{"formula": "bare W(110) slab", "case": "reaction Hf(NMe2)4 → C8H23HfN4* + H* (by C-H scission; Hf(NMe2)4 = tetrakis(dimethylamido)hafnium) at a full inhibitor layer of 1-hexene (bound by BuCHCH2 → C6H11* + ½ H2; 3.4 per nm²), 1.48 nm² cell", "xc": "r2SCAN+rVV10", "remark": "not checked against measurements; the inhibitors move aside, over an unknown barrier", "TS energy relative to separated reactants [eV]": 0.73, "Ea from the adsorbed state [eV]": 1.61, "TS energy on the inhibited surface relative to that on the uninhibited surface, each at its best site [eV]": 4.35, "E(adsorbed products) − E(separated reactants) [eV]": -0.15}
{"formula": "a-SiO2 slab with 4.1 surface OH per nm²", "case": "reaction [C8H17O3P]H* + HfCl4 → [C8H17O3P]HfCl3* + HCl at a full inhibitor layer of octylphosphonic acid (bound by OctPO3H2 + OH* → PC8H18O3* + H2O; 4.1 per nm²), less one molecule per cell,, 1.45 nm² cell, gas at 10 Pa", "xc": "transition-state theory on ωB97M-V//r2SCAN+rVV10", "remark": "not checked against measurements; a higher saddle may lie on the way; from a constrained structure, not a true saddle; one patch of a glass that a learned potential made; the products lie above the transition state; the reference layer relaxed to a lower form; the slab has a lower form; with estimated vibrations", "Arrhenius activation energy of the surface reaction starting from the adsorbed state at 250 °C [eV]": 0.14, "decadic logarithm of the rate coefficient in s⁻¹ for reaction out of the adsorbed state at 250 °C": 11.0, "lg of the reactive collision probability at the surface at 250 °C": -0.3}
{"formula": "TiN(111), with a full layer of O in the places of the next N, and H on one O in three", "case": "reaction O-[C6H11]* + Ru(EtCp)2 → O-Ru(EtCp)* + [C6H11]EtCp (Ru(EtCp)2 = bis(ethylcyclopentadienyl)ruthenium) at a full inhibitor layer of 3-hexyne (bound by hexyne + H* → C6H11*; 3.1 per nm²), less one molecule per cell,, 1.62 nm² cell", "xc": "optB88-vdW//r2SCAN+rVV10", "remark": "not checked against measurements; a surface atom is drawn up, over an unknown barrier; from a constrained structure, not a true saddle; other bonds change too", "TS energy relative to separated reactants [eV]": 4.48, "Ea from the adsorbed state [eV]": 5.23}
{"formula": "a-HfO2 slab with 6.7 surface OH per nm²", "case": "reaction Hf(NMe2)4 → HfC8H24N4(H)* (in which the surface's O-H bond parts, with what it took from the surface in brackets; Hf(NMe2)4 = tetrakis(dimethylamido)hafnium) at a full inhibitor layer of benzotriazole (bound by benzotriazole + OH* → C6H4N3* + H2O; 4.2 per nm²), 1.19 nm² cell", "xc": "HSE06-D3(BJ)//r2SCAN+rVV10", "remark": "not checked against measurements; a product has no bond to the surface, and might desorb; includes a rearrangement of the surface; one patch of a glass that a learned potential made; other bonds change too; the inhibitors move aside, over an unknown barrier", "E(adsorbed products) − E(separated reactants) [eV]": -0.99}